Calculated properties

Compound  Symmetry  Method  Change of ¹¹³Cd's shielding with volume [ppm per %]  Largest ¹¹³Cd shielding span [ppm]
K4CdO3  Cc  r2SCAN-L  9.12  717